Computed values

hybrid DFT (HSE06) gives the (11$\bar{2}$0) facet of CsRbTiF$_{6}$ in P3m1 (6.0 Å thick) an electron affinity χ of 2.06 eV.

DFT (LDA) gives the (110) surface of thortveitite (Sc2Si2O7) in C2/m (10.1 Å film) an electron affinity χ of 3.39 eV.